Calculated properties

* RbZnSO4Cl [P21/c, #14]: r2SCAN meta-GGA electron density-of-states effective mass 0.52 m₀, electron effective density of states (Nc) at 300 K 9.5e+18 per cm³, energy separation between the two lowest conduction bands 1.31 eV, effective mass of holes 24 m₀, m*_DOS,h 21 m₀, effective valence band density of states (300 K) 2.4e+21 per cm³
* Mg2Sr [Imma, #74]: r2SCAN meta-GGA plasma frequency ωp 4.07 eV, root-mean-square Fermi velocity 5.63 ×10⁵ m/s, bulk resistivity × electron mean free path 17.9 ×10⁻¹⁶ Ω m², minimum plasma frequency 3.84 eV, plasma frequency along the direction where it is highest 4.47 eV, resistivity–mean free path product along the best axis 15.5 ×10⁻¹⁶ Ω m²
* PtSr2 [P-62m, #189]: r2SCAN meta-GGA unscreened Drude plasma frequency ħω_p 1.65 eV, minimum unscreened plasma energy over polarizations 1.59 eV, lowest plasmon energy 7.47 eV, plasmonic quality factor −ε1/ε2 at 633 nm 0.63, absorptance averaged over the solar spectrum in the opaque limit 45 %, luminous transmittance T_lum for a 10 nm thin film 49 %
* Y4N2Te2S [C2/m]: r2SCAN meta-GGA mh* along b 0.16 m₀, hole effective mass mh* at 16° from the (001) normal 1.1 m₀, hole effective mass mh* at 16° from [100] 1.6 m₀
* Ca2MgRh4Ga3 [P-4m2]: r2SCAN meta-GGA absorption cross section per particle volume (C_abs/V) for a small sphere immersed in water, 400 to 700 nm 20 μm²/μm³, absorption cross section per particle volume (C_abs/V) for a small sphere immersed in water, 700 to 1350 nm 5.3 μm²/μm³
* Ir3Rh3Fe2 [Pmmm, #47]: r2SCAN meta-GGA mean Bader charge on iron atoms 0.86 e, mean Bader charge on rhodium atoms -0.16 e, mean Bader charge on iridium atoms -0.41 e
* Zr3NiIr2Zn2Ga [Amm2]: r2SCAN meta-GGA principal EFG component Vzz at the Ni site 3.22 ×10²¹ V/m², quadrupole asymmetry parameter for nickel 0.51, abs(CQ) for Ni 12.6 MHz, highest nuclear quadrupole resonance frequency of nickel 6.57 MHz, principal EFG component Vzz at the Zn site 1.78 ×10²¹ V/m², quadrupole asymmetry parameter for zinc 0.14
* Li2ThAs2O8 [P21/c, #14]: r2SCAN shifted to the HSE06 gap refractive index for 589 nm light polarised parallel to the b-axis 1.76, principal refractive index at 589 nm (44° from a) 1.77, RI at 589 nm (28° from the c axis) 1.80
* WLuBa2O6 [R-3m, #166]: r2SCAN+U electron density-of-states effective mass 1.5 m₀, electron effective density of states (Nc) at 300 K 4.7e+19 per cm³, separation between the lowest conduction band and the next one of the same spin 0.00 eV, effective mass of holes 3.2 m₀, m*_DOS,h 6.0 m₀, effective valence band density of states (300 K) 3.7e+20 per cm³
* Li3CuH4 [Pmn21]: r2SCAN + SOC VB spin splitting 8 meV, linear-in-k valence-band spin-splitting parameter 0.09 eV Å, conduction band spin-splitting energy 4 meV
* YRh4Sn3 [R-3m]: r2SCAN meta-GGA bulk modulus K 126 GPa
* WSe6AtCl6 [P-1, #2]: r2SCAN+rVV10 net spin moment 0.00 μB per atom
* Ni2CoZr [P4/mmm, #123]: r2SCAN meta-GGA mean Bader charge on zirconium atoms 1.54 e, mean Bader charge on cobalt atoms -0.44 e, mean Bader charge on nickel atoms -0.55 e
* GeVO5P [P-1, #2]: r2SCAN+U minimum P–O interatomic distance 1.52 angstrom, minimum Ge–O interatomic distance 1.87 angstrom, minimum V–O interatomic distance 1.96 angstrom
* scheelite-type VSmO4: r2SCAN meta-GGA E_f -3.26 eV per atom
* PaCa2Tl3S6 [C2/m, #12]: r2SCAN+rVV10 number of electrons in occupied 3p states per S atom 4.8, occupied S 3p band centre relative to the VBM -1.89 eV
* Mg3PdZn2 [Cmmm]: r2SCAN meta-GGA mean Bader charge on magnesium atoms 1.56 e, mean Bader charge on palladium atoms -2.03 e, mean Bader charge on zinc atoms -1.32 e
* V2NbB6 [P6/mmm, #191]: r2SCAN meta-GGA mean Bader charge on niobium atoms 1.45 e, mean Bader charge on vanadium atoms 1.30 e, mean Bader charge on boron atoms -0.67 e
* Rb2NbOCl5 [I4mm]: r2SCAN+rVV10 ab-plane effective electron mass 1.2 m₀
* ZnLiP3O9 [P212121, #19]: r2SCAN shifted to the HSE06 gap refractive index along the a axis at 589 nm 1.63, refractive index for 589 nm light polarised parallel to the b-axis 1.63, refractive index nc at 589 nm 1.64
* SrUP2S8 [P42/mbc]: r2SCAN+rVV10 principal EFG component Vzz at the Sr site 2.34 ×10²¹ V/m², quadrupole asymmetry parameter for strontium 0.67, abs(CQ) for Sr 17.2 MHz, highest nuclear quadrupole resonance frequency of strontium 2.77 MHz, principal EFG component Vzz at the P site -1.76 ×10²¹ V/m², quadrupole asymmetry parameter for phosphorus 0.21
* Pd12Au3Sn [P4/mmm]: r2SCAN meta-GGA average interband ε₂ between 800 and 2500 nm 43
* Al2Pt2Mg [Pmmn, #59]: r2SCAN meta-GGA calculated band gap with SOC 0.00 eV
* KMn6P7O24 [P21/m, #11]: HSE06 hybrid DFT calculated direct band gap 5.41 eV
* NpNaCl5 [C2/c, #15]: r2SCAN+U unsigned on-site spin magnetic moment (Np, w/ SOC) 2.71 μB, total spin moment (SOC included) 2.87 μB per formula unit
* Al2AgPr [R-3m, #166]: r2SCAN meta-GGA L* (CIELAB colour) 79, a* value -1, b* (CIELAB color) -1, CIELAB chroma C* 2
* CuFe4Mo [F-43m, #216]: r2SCAN meta-GGA plasma frequency ωp 2.69 eV, root-mean-square Fermi velocity 3.19 ×10⁵ m/s, bulk resistivity × electron mean free path 24.4 ×10⁻¹⁶ Ω m², spin polarisation of the current 27 %
* Ti3ScN4 [Cmmm, #65]: r2SCAN meta-GGA imaginary part of the interband dielectric function at 0.5 eV 41, imaginary part of the interband dielectric function at 0.75 eV 14, imaginary part of the interband dielectric function at 1 eV 5.5, imaginary part of the interband dielectric function at 1.25 eV 3.2, imaginary part of the interband dielectric function at 1.5 eV 2.3, imaginary part of the interband dielectric function at 2 eV 1.7
* Ag2MgAsS4 [I-4]: HSE06 hybrid DFT calculated E_gap 0.05 eV
* Au3InSn [Pmmn]: r2SCAN meta-GGA number of electrons in occupied 5d states per Au atom 9.7, occupied Au 5d band center relative to the Fermi level -4.83 eV, number of electrons in occupied 5s states per In atom 1.3, occupied In 5s band center relative to the Fermi level -5.70 eV, number of electrons in occupied 5p states per In atom 2.1, occupied In 5p band center relative to the Fermi level -4.05 eV
* CoMg2Cs3H9 [C2/m, #12]: r2SCAN meta-GGA volume per atom 15.8 A^3/atom
* UBa3KS6 [R-3c, #167]: r2SCAN+rVV10 ab-plane effective electron mass 4.3 m₀, me* along c 3.5 m₀